DFT results

We ran RPBE + defect scattering theory on Al₄Ca (I4/mmm) (remark: not checked against measurements; a host atom left its site as it relaxed) and found that its residual resistivity per at.% of excess Ca (dilute limit, with Al vacancy as the compensating defect, at the 4d Al site) is 99.0 μΩ cm.